Simulation summary

NaO₂Sm in I4₁/amd / r2SCAN+SOC / maximum local spin moment: 4.829 Bohr magnetons / maximum on-site orbital magnetic moment (absolute value): 0.641 Bohr magnetons
AlAsGaSb in Pmc2₁, (100) plane strained biaxially by +1% / DFT-r2SCAN / E(ε) − E(0): 2.215 meV/atom / avg. in-plane stress (+ = tension): 1.359 GPa
O₄SbSc in I4₁/a / DFT-PBEsol (remark: without LO-TO splitting) / highest phonon wavenumber at q = 0 (without LO–TO splitting): 724 cm-1
CIrV₂ in R3m, +1% [112̄0] uniaxial strain / DFT-PBEsol / D(E) averaged from about 0.2 eV below to about 0.2 eV above E_F: 0.586 states/eV per atom / average band velocity magnitude at E_F: 3.054 10⁵ m/s / E(ε) − E(0): 1.489 meV/atom / longitudinal stress in uniaxial tension (+) or compression (−): 4.054 GPa
Rb3NaLiI5 in Imm2 / DFT (LDA) (remark: doubtful: it includes the strain energy of another functional's geometry) / formation energy per atom: -1.62 eV atom⁻¹
Ag4Al in I4/m / PET-OMAD-S (machine-learned potential) / elastic stiffness constant C44: 60.06 GPa / maximum phonon frequency at Γ (simulation cell): 245.4 cm-1 / ν (Hill average): 0.410 / isotropic aggregate V_P: 3.853 km/s / transverse sound velocity v_t of the polycrystalline aggregate: 1.504 km/s / θ_D from the mean sound velocity: 200.4 K
CoCu₃Ti₄ in P4mm / DFT-r2SCAN / wavenumber of the lowest-lying optical phonon at the Brillouin zone centre (negative if imaginary): 57.46 cm-1
Cu₂InPt in P4/mmm / DFT (LDA) / volume per atom: 14.0 Å³/atom
ClINa in P1 / HISS / wavenumber of the lowest-lying optical phonon at the Brillouin zone centre (negative if imaginary): 17.92 cm-1
CaCoOS in Cmc2₁ / DFT-HSE06 / calculated bandgap: 3.24 eV
O₄PbZn₂ in Fd3̄m / DFT-HSE06 / ν (Hill average): 0.368 / isotropic aggregate V_P: 5.248 km/s / transverse sound velocity v_t of the polycrystalline aggregate: 2.400 km/s / θ_D from the mean sound velocity: 350.3 K
BeCd₄S₄Se in R3m / DFT-PBEsol / bulk modulus B_0: 62 GPa